When Sr2CaPt4Sb3 in P-4m2 is calculated with r2SCAN meta-GGA, the electronic density of states at the Fermi level N(EF) is 0.45 per eV per atom.

When Y₅Rh₂Bi in #140 is calculated with r2SCAN meta-GGA, the electronic density of states at the Fermi level N(EF) is 0.80 per eV per atom.

When Lu₂Ir₂O₇ in #227 is calculated with r2SCAN meta-GGA, the electronic density of states at the Fermi level N(EF) is 0.24 per eV per atom.

We ran r2SCAN meta-GGA on Y₂Fe₂B₂C in #12 and found that its electronic density of states at the Fermi level N(EF) is 0.32 per eV per atom.

When Ca₉In₄N in #87 is calculated with r2SCAN meta-GGA, the electronic density of states at the Fermi level N(EF) is 0.78 per eV per atom.

We ran r2SCAN meta-GGA on BaCu₃P₃ in #223 and found that its electronic density of states at the Fermi level N(EF) is 0.45 per eV per atom.

When ScCoAl4 in Pmma is calculated with r2SCAN meta-GGA, the electronic density of states at the Fermi level N(EF) is 0.33 per eV per atom.

When Nb₄RhPt₃ in #12 is calculated with r2SCAN meta-GGA, the electronic density of states at the Fermi level N(EF) is 0.58 per eV per atom.